c-BP, molybdenum-on-boron substitution, charge state q = 0, spin S = 1/2 by HSE (remark: rough, as its electronic state depends on the k-points; the force constants are rough) → on-site force constant of Mo along the softest direction 24.9 eV/Å², intermediate principal value of the onsite force-constant tensor Φ_ii of the molybdenum atom 26.4 eV/Å², largest eigenvalue of the on-site force-constant matrix of Mo 26.5 eV/Å²